DFT results

When Sr3Fe3NbSi2O14 (P321) is calculated with r2SCAN+U, the heat capacity per unit mass at 300 K is 0.531 kJ/(kg K).
We ran DFT (r2SCAN) on rock-salt calcium oxide (Fm-3m) and found that its heat capacity per unit mass at 300 K is 0.762 kJ/(kg K).
When α-magnesium sesquicarbide is calculated with DFT (r2SCAN), the heat capacity per unit mass at 300 K is 0.997 kJ/(kg K).
When zircon-type NbBO4 is calculated with DFT (r2SCAN), the heat capacity per unit mass at 300 K is 0.537 kJ/(kg K).